First-principles data

Sb substituting for Si at the metastable form of the coincidence interface of Si-terminated NiSi2(111) with N-terminated TiN(111), most stable site, one solute atom per 0.88 nm², matched at 7:12 surface cells, rotated by 10.9°, TiN strained by -2.8% and -2.8% by r²SCAN (remark: an idealized interface, with no sites tried inside the TiN; the clean interface may be only metastable) => minimum Sb-N distance from the solute 2.10 angstrom, minimum Sb-Ni distance from the solute 2.48 angstrom, minimum Sb-Si distance from the solute 2.81 angstrom, Bader charge of the Sb solute 0.79 e, Voronoi volume of the Sb solute 16.0 Å³